Simulation summary

Crystal  Theory  Remark  Computed Eg(slab) [eV]
a-SiO2/largely crystalline HfO2 with a mixed CaO_x–MgO_x layer (50% Ca, 50% Mg)  r²SCAN with HSE06's opening  a learned potential made the glass  4.888